DFT results

| Compound | System | Method | Ta-Cl distance at the transition state (a bond that the reaction forms) [Å] | Ta-Cl distance at the transition state (a bond that the reaction breaks, shorter of two) [Å] | Ta-Cl distance at the transition state (a bond that the reaction breaks, longer of two) [Å] | Lower bound on the transition state's imaginary frequency [cm-1] |
|---|---|---|---|---|---|---|
| Ta(110) with its terrace covered by 0.8 Cl per nm² | etch step *TaOCl + *Cl → TaOCl2(g) (the Ta is an adatom, and takes Cl from the terrace), cell area 1.23 nm² | r2SCAN+rVV10 | 2.73 | 3.50 | 4.76 | 74 |